1. an O vacancy with added 2 H near the interface of amorphous HfO2 on amorphous In2O3, 5.4 Å into the amorphous HfO2 from interface 1: r²SCAN (remark: one site in one model; a nearby site is lower; a lower state of another sort isn't counted; a lower structure may be missing; the passivant doesn't stay bonded at the defect; not checked against measurements) H binding energy, positive when bound, referenced to 2 separate H_i 5.4 Å into a-HfO₂, EF at the VBM of a-In₂O₃ -0.06 eV, binding energy, positive = bound, referenced to 2 separate H interstitial atoms 5.4 Å into the amorphous HfO₂, at EF = E_mid(a-In₂O₃) -0.06 eV, interstitial-H binding energy (positive if bound) relative to 2 separate H_i 5.4 Å into amorphous HfO₂, Fermi energy at the a-In₂O₃ CBM -0.06 eV